Calculated properties

Crystal; Symmetry; Case; Functional; Remark; Result
double perovskite Ba2TmNbO6; -; -; PBEsol; -; "density of states within about 0.4 eV of the Fermi energy 0.721 states/eV per atom; spin polarization near the Fermi level -99.99 %; highest spin moment of any atom 1.820 μB"
Mg4YPt5; P4/mmm, tetragonal; -; r2SCAN; -; density of states within about 0.4 eV of the Fermi energy 0.293 states/eV per atom
L12 CoPt3; -; cadmium atom occupying a platinum lattice site, substituted fraction x = 1/24; r2SCAN; -; "density of states within about 0.4 eV of the Fermi energy 0.755 states/eV per atom; spin polarization near the Fermi level -22.46 %; net spin magnetization integrated over the cell 22.57 μB; highest spin moment of any atom 2.213 μB"
Al4Zr2C5; R-3m, rhombohedral; platinum atom occupying an aluminum lattice site (site 2 of 2), doped with 25% platinum; PBEsol; -; density of states within about 0.4 eV of the Fermi energy 0.167 states/eV per atom
L21 HfCo2Sn; -; nickel atom occupying a cobalt lattice site, substituted fraction x = 1/16; HSE06; -; "density of states within about 0.4 eV of the Fermi energy 0.129 states/eV per atom; spin polarization near the Fermi level 47.01 %; highest spin moment of any atom 1.490 μB"
Ag9Cu3Sn4; Pm, monoclinic; neutral hydrogen at an interstitial site, 32 atoms/cell; HSE06; doubtful: the k-mesh, or the interpolation on it, may be too coarse; density of states within about 0.4 eV of the Fermi energy 0.238 states/eV per atom
β-Mn-type Mo3Al2C; -; magnesium atom occupying a molybdenum lattice site, substituted fraction x = 1/12; HSE06; -; density of states within about 0.4 eV of the Fermi energy 0.369 states/eV per atom
Cd4FeOSe4; I-4, tetragonal; neutral cadmium vacancy, 30 atoms/cell; PBEsol; -; "density of states within about 0.4 eV of the Fermi energy 0.319 states/eV per atom; spin polarization near the Fermi level -70.33 %; net spin magnetization integrated over the cell 14.01 μB; highest spin moment of any atom 3.410 μB"